DFT results

Formula & Symmetry & Case & Functional & Remark & Result \\
\hline
reaction AlH2(Cp)* → AlH(Cp)* + H* on Al/Ir-terminated IrAl(110) & - & - & r2SCAN+rVV10//rev-vdW-DF2 & this method puts whole depositions too far uphill; a bond is so stretched that an adsorbate may be little more than its pieces & reaction energy for separately adsorbed reactants and products 0.01 eV \\
clean Ru(0001) & - & reaction NiCp2 → C10H9Ni* + H* (by C-H scission; NiCp2 = bis(cyclopentadienyl)nickel), 1.01 nm² surface unit cell & RPBE//r2SCAN+rVV10 & r2SCAN+rVV10 missed its lab check on barriers; crowded by its periodic images & transition-state energy referenced to the reactants at infinite separation -0.53 eV \\
HF2⁻-induced Si–Si cleavage of Si(SiH3)2F-SiH3 in water (cluster model for Si) & - & 3 additional explicit water molecules, 1 M etchant, associative mechanism & PBE0-D3(BJ)/SMD//B3LYP-D4 & this method missed its lab check; B3LYP-D4 and ωB97M-V disagree, so the saddle may be misplaced & ΔG‡ at 25 °C (maximum rise in G from the reactants or any prior minimum) 87.0 kJ/mol; log10 of the Eyring rate constant per bond (s⁻¹) at 25 °C and 1 M etchant -2.5 \\
amorphous TiO2 film surface with an areal OH density of 4.1/nm² & - & reaction Hf(OtBu)4 → Hf(OtBu)3* + OtBu* (Hf(OtBu)4 = tetrakis(tert-butoxo)hafnium), 1.46 nm² surface unit cell & r2SCAN+rVV10 & this method missed its lab check on barriers; crowded by its periodic images; one patch of a glass that a learned potential made & E_TS − E_IS, with the adsorbed state as initial state (IS) 0.46 eV; transition-state energy referenced to the reactants at infinite separation -2.01 eV \\
monoclinic hafnium oxide & P2_1/c & Si substituting for Hf, N↑ − N↓ equivalent to 1 μB at q = -1 and 0 μB at q = -2 & HISS + one-dimensional multiphonon theory with HSE06 coupling & such values missed their lab check badly, and real capture can be far faster & electron capture cross-section σ_n at room temperature via direct multiphonon emission, defect charge q = -1 before capture 8.8e-17 cm² \\
orthorhombic antipolar ZrO2 (space group No. 61, Pbca) containing yttrium on 6.25% of its cation sites and charge-balancing oxygen vacancies on 1.56% of its O sites & - & coherent with the (001) plane of the polar phase at 0% biaxial strain, in its own most stable orientation, one SQS supercell (Zr30Y2O63) & HSE06 on r2SCAN+rVV10 geometries & not checked against measurements & ΔE relative to the polar Pca2_1 film -0.9 meV per formula unit \\
polar orthorhombic (Pca21) Hf0.5Zr0.5O2 with Gd on 6.25% of the cation sites, Ti on 3.12% of the cation sites and compensating vacancies on 1.56% of the O sites & - & stress-free, one quasi-random Zr15Hf14Gd2TiO63 cell, lowest unconstrained path found for polarization reversal in 32 formula units & r2SCAN+rVV10 & 4f levels left out & saddle-point volume per cation site 33.86 Å3; computed band gap E_g (at the transition state) 3.27 eV \\
CdF2(111) facet & - & reaction Cd(hfac)2* → Cd vacancy + Cd(hfac)2(g) at a top Cd atom (originally bonded to 7 F), surface unit cell of 1.50 nm² & rev-vdW-DF2//r2SCAN+rVV10 & not checked against measurements & etch product desorption energy 2.77 eV \\
CaMgPb & Pnma & r2SCAN structure, axes b < a < c & r2SCAN + Boltzmann transport with a constant mean free path & not checked against measurements; its Fermi surface is small, so slight doping could change this greatly & three-axis average of the transverse orbital MR at a field-mean free path product of 100 T nm 4.7 %; three-axis average of the transverse orbital MR at a field-mean free path product of 1000 T nm 220 %; orbital Δρ_∥/ρ_0 averaged over three axes at Bℓ = 100 T·nm 0.81 %; orbital Δρ_∥/ρ_0 averaged over three axes at Bℓ = 1000 T·nm 14 % \\
gaseous MnMe & - & name: methylmanganese & r2SCAN-D4//ωB97X-D3(BJ) & not checked against measurements; a ground state's spin is unsure & adiabatic IE 6.56 eV; vertical electron affinity 0.73 eV; adiabatic electron affinity (AEA) 0.75 eV \\
monoclinic zirconia & - & Te substituting for O, on O bonded to 4 Zr at 2.21 Å on average, magnetization 1 μB per cell at charge +5 and 0 μB per cell at charge +4, not the lowest-energy form at charge +4 & r2SCAN meta-GGA & it has rearranged away from the named sites; one charge is never the lowest (negative U); an unsure charge correction; such values missed their lab check & ΔE_rel at q = +5, initial geometry q = +4 0.77 eV; Huang–Rhys factor S for relaxation in charge state +5 from the geometry of charge state +4 22; energy of the effective phonon mode at charge +5, 1D configuration coordinate for the +5/+4 transition 26 meV; ΔE_rel at q = +4, initial geometry q = +5 0.83 eV; Huang–Rhys factor S for relaxation in charge state +4 from the geometry of charge state +5 23; energy of the effective phonon mode at charge +4, 1D configuration coordinate for the +5/+4 transition 27 meV \\
a-InGaO (In:Ga = 1:1) & - & In atom (neighbours O at 2.03, 2.05, 2.13 and 2.17 Å; nearest metal Ga at 3.29 Å; 4.56 Å from the defect) at an O vacancy holding two H (charge +1; as H2; the missing O was bonded to 3 Ga; nearest metals Ga at 1.8 Å, Ga at 2.2 Å, Ga at 2.3 Å, Ga at 3.3 Å and In at 3.4 Å) & HSE06 on r2SCAN geometries & not checked against measurements; a learned potential made the glass; it may ionize in a larger cell; this method's Ga and In couplings were 30 to 70% too small in two measured radicals; the isotropic part lacks core polarization; this form is never the stable one in HSE06 & isotropic ¹¹⁵In HFCC 49.1 MHz; principal hyperfine parameter A_ii of ¹¹⁵In (smallest in magnitude) 48.3 MHz; second-strongest principal hyperfine coupling to the indium-115 nucleus 48.4 MHz; largest-magnitude principal value of the ¹¹⁵In hyperfine tensor 50.5 MHz \\